First-principles data

NdPaSe4 (C2/m); r2SCAN+rVV10 (remark: 4f levels left out); formation energy with spin-orbit coupling: -1.755 eV/atom
TaFeGe (P4/nmm); r2SCAN+SOC; orbital moments (spins along c, Ta): -0.004 μB; orbital moments (spins along a, Ta): -0.014 μB; orbital moments (spins along a, Ge): 0.000 μB
Mg3Co2Ga (Fd-3m); r2SCAN+SOC; magnetic anisotropy constant: -0.21 MJ/m³; magnetic anisotropy energy: -0.061 meV per magnetic atom
EuIrGa2 (Cmcm), Ir-193 Moessbauer spectrometry; r2SCAN meta-GGA; quadrupole splitting (Ir): 2.30 mm/s; field gradient Vzz (Ir): 14.8 ×10²¹ V/m²; field gradient's asymmetry (Ir): 0.14